Simulation summary

We ran AM05 on tetragonal Y2PS (space group P4/mmm) (remark: doubtful: it includes the strain energy of another functional's geometry) and found that its energy of mixing from YS and YP in the Fm-3m structure is -59.41 meV/atom.